Computed values

| Formula | Space group | Theory | Resistivity ρ at 300 K [μΩ·cm] |
|---|---|---|---|
| NbZrCN | Pmm2 | r²SCAN | 31.2 |
| MgLaNi$_2$Ge$_2$ | P$\bar{3}$m1 | GGA-PBEsol | 49.1 |
| BaSrPt$_2$As$_2$ | P$\bar{3}$m1 | GGA-PBEsol | 66.5 |
| Zr2TiC3 | Immm | GGA-PBEsol | 19.4 |
| Ti$_3$VC$_2$N$_2$ | Cmmm | GGA-PBEsol | 22.9 |
| Nb2IrCu | P4/mmm | GGA-PBEsol | 26.2 |
| Mo$_2$CuRh | P4/mmm | GGA-PBEsol | 30.1 |
| ZnPtSb | F-43m | r²SCAN | 12.5 |